compound	theory	remark	interfacial work of separation [J/m^2]
KNdTe2 (0001) covered by Lu (0001)	r²SCAN+rVV10	this method failed a lab check: work of separation	0.230
OsP2 (010) covered by RuAl (100), fit 3	r²SCAN+rVV10	this method failed a lab check: work of separation	4.48